Calculated properties

crystal & system & method & remark & O 1s core-level binding energy shift relative to the O average in the defect-free film [eV] \\
\hline
a-In-Zn-O (cation ratio In:Zn = 1:3) & O atom (neighbours Zn at 1.91 Å (which has 4 O), Zn at 1.93 Å (4 O), Zn at 1.93 Å (4 O), Zn at 2.46 Å (5 O); 3.02 Å from the defect) at interstitial H (charge -1; as H on metal; nearest metals Zn at 1.6 Å, Zn at 1.7 Å, Zn at 2.8 Å, Zn at 3.1 Å and Zn at 3.2 Å) & LAK ΔSCF on r2SCAN geometries & not checked against measurements; a learned potential made the glass; usually not the lowest form at this charge; includes a lasting rearrangement of the glass; without the cell's charged background, about 0.2 eV higher per unit of positive charge & -0.29 \\
amorphous InGaZnO_x (In/Ga/Zn molar ratio 10/1/1) & O atom (neighbours In at 2.11 Å (which has 4 O), In at 2.16 Å (5 O), In at 2.30 Å (5 O), In at 2.42 Å (6 O)), pristine structure from quench run 6 & r2SCAN ΔSCF & not checked against measurements; a learned potential made the glass & 0.42 \\